Compound; Symmetry; System; Functional; Result
Cu₂CdIn₂Se₅; Cm; (010) surface plane, 8.3 Å slab; DFT-PBEsol; surface energy γ 0.40 J/m^2
V6WO12; R-3; (10-11) surface, 11.2 Å film; DFT-HSE06; net spin moment 0.63 μB/atom